According to rev-vdW-DF2//r2SCAN+rVV10, the reaction PH3(g) → PH2* + H* (dissociative adsorption) at neighbouring atoms of two dimers in one row (bare Ge and bare Ge) on clean Si(001)-2×1 (2.36 nm² cell) (remark: r2SCAN+rVV10 missed its lab check on barriers; a higher saddle may lie on the way; the adsorbed state is at another site; the path was followed in a higher electronic state) has an activation barrier (from the adsorbed state) of 1.06 eV.
According to r2SCAN+rVV10, Mg-Ta co-doped wurtzite AlN with 25% Mg and 12.5% Ta on the cation sites ((0001) film at -3% biaxial strain, one quasi-random Al30Mg12Ta6N48 cell) (remark: not checked against measurements) has a static permittivity perpendicular to c (at fixed strain) of 8.62 and a static permittivity along c (at fixed strain) of 10.30.
According to BEEF-vdW on rescaled rev-vdW-DF2 geometries, inward carbon diffusion at TaSi2(10-12) (Si-terminated) (1.0 C atoms/nm², from its most stable site on the surface to that up to 2.15 Å deep) (remark: not checked against measurements) has an overall barrier (without zero-point energy) of 1.00 eV.
At the ωB97X-D3(BJ) level, gaseous NiF(acac)⁺ (doublet, cation of: (acetylacetonato)fluoronickel) (remark: a ground state's spin is unsure) shows a zero-point energy of 3.085 eV.
According to DFT (r2SCAN), an O atom (bonded to 2 In, 1 Ga and 1 Zn; to 1 In, 1 Ga and 1 Zn without the defect; 3.93 Å from the defect) at an O vacancy holding one H (charge -1; as H on metal; the missing O was bonded to 2 In and 2 Ga; nearest metals In at 2.0 Å, In at 2.3 Å, Ga at 2.3 Å, Ga at 2.3 Å and In at 2.9 Å) in In-Ga-Zn oxide (amorphous, 3:2:1 metal atomic ratio) (remark: such values missed their lab check; a learned potential made the glass; it may ionize in a larger cell; metals trap two of the electrons, and in HSE06 such forms are almost never as stable as charge +1; the sign means little, as η is near 1) has a quadrupole coupling C_Q of ¹⁷O of -2.22 MHz and a field-gradient asymmetry η of 0.97.
According to CCSD(T)//ωB97X-D3(BJ), the gas-phase dissociative electron attachment e⁻ + C2F5Cl → CF2ClCF2 + F⁻ (parent molecule: chloropentafluoroethane) (remark: not checked against measurements) has a thermochemical threshold energy at 0 K of 1.98 eV.
At the r2SCAN+rVV10 with PBEsol's Born charges and ε∞ level, a SrTiO3-based perovskite alloy with 4 La on the Sr sublattice and 4 Ga on the Ti sublattice per 8 formula units (one quasi-random cell, stress-free, space group P1, pseudocubic axes a ≤ b ≤ c, single domain at 0 K and fixed strain) (remark: this method missed its lab check; the cell is polar, so this may be a frozen ferroelectric's response; omits the quantum motion that keeps real SrTiO3 non-polar) shows a mean static permittivity of 57.8, a static permittivity along a of 60.3, a static permittivity along b of 53.6 and a static permittivity along c of 59.6.
According to r2SCAN+rVV10, polar Pca2₁ orthorhombic HfO2 ((001) film at -3% biaxial strain) has a density of 10.997 g/cm³ and an effective polar phonon frequency of 339 cm-1.
According to B2GP-PLYP-D3(BJ)//ωB97X-D3(BJ), the gas-phase dissociative ionization e⁻ + Ta(O)H(OiPr)2 → Ta(O)H(OiPr) + OiPr⁺ (rearranged) + 2 e⁻ (remark: not checked against measurements) has a thermochemical threshold energy at 0 K of 11.18 eV.
At the rev-vdW-DF2 level, CH2OH adsorbed on the Mo (321) facet shows a net Bader charge on the adsorbate of -0.42 e, a work function change on adsorption (one adsorbate per 1.11 nm²) of -0.24 eV and a highest harmonic wavenumber of the adsorbate of 3396 cm-1.
According to unimolecular rate theory on r2SCAN-D4//PBE0-D3(BJ), gaseous Zn(N(CH3)2)(C2H5) (10 Pa in 100 Pa of N2) (remark: the same calculation in ωB97M-V missed its lab check on main-group rates) has a log10 of the total one-step unimolecular decomposition rate in s⁻¹ (100 °C) of -9.7, a log10 of the total one-step unimolecular decomposition rate in s⁻¹ (200 °C) of -4.9, a log10 of the total one-step unimolecular decomposition rate in s⁻¹ (300 °C) of -1.8, a log10 of the total one-step unimolecular decomposition rate in s⁻¹ (400 °C) of 0.4 and a temperature at which the total one-step unimolecular decomposition rate reaches 0.01 s⁻¹ of 295 °C.
At the CCSD(T)//ωB97X-D3(BJ) level, the reaction TiF3(NH3)(g) + e⁻ → TiF2(NH3)(g) + F⁻(g) (remark: not checked against measurements) shows a thermochemical threshold energy at 0 K of 2.94 eV.
According to rev-vdW-DF2, HN(CH3)2 adsorbate on IrSi(011) with Si termination, indexed with axes b < a < c has a zero-point energy change on adsorption of 0.09 eV, a net Bader charge on the adsorbate of 0.00 e, a work function change on adsorption (one adsorbate per 1.57 nm²) of -0.89 eV and a highest harmonic wavenumber of the adsorbate of 3277 cm-1.
According to a collision-limit estimate on ωB97M-V//PBE0-D3(BJ), the gas-phase reaction AsF3 → AsF2 + F (remark: not checked against measurements) has a log10 of an upper bound on the high-pressure rate constant in s⁻¹ (200 °C) of -35.7, a log10 of an upper bound on the high-pressure rate constant in s⁻¹ (300 °C) of -26.4 and a log10 of an upper bound on the high-pressure rate constant in s⁻¹ (400 °C) of -19.9.
According to transition-state theory on HSE06-D3(BJ)//r2SCAN+rVV10, the reaction O-H* + Hf(MeCp)2Me(OMe) → O-Hf(MeCp)2(OMe)* + CH4 (Hf(MeCp)2Me(OMe) = methoxo(methyl)bis(methylcyclopentadienyl)hafnium) on hydroxylated monoclinic ZrO2(-111), with 4.5 bridging OH per nm² (1.33 nm² cell, gas at 10 Pa) (remark: r2SCAN+rVV10 missed its lab check on sticking probabilities; includes a rearrangement of the surface; other bonds change too; with estimated vibrations) has a log10 of the net rate per site in s⁻¹, ignoring competing reactions (150 °C) of 4.1, a log10 of the net rate per site in s⁻¹, ignoring competing reactions (250 °C) of 4.1, a log10 of the net rate per site in s⁻¹, ignoring competing reactions (350 °C) of 4.0 and a log10 of the net rate per site in s⁻¹, ignoring competing reactions (450 °C) of 3.8.
According to HSE06 on r2SCAN geometries, an In atom (bonded to 6 O at 2.12 to 2.33 Å) in amorphous In-Ga-Zn oxide (In:Ga:Zn = 4:1:1) (defect-free, quenched sample 3) (remark: such values missed their lab check, which had only other elements; a learned potential made the glass) has a quadrupole coupling C_Q of ¹¹⁵In of 126 MHz.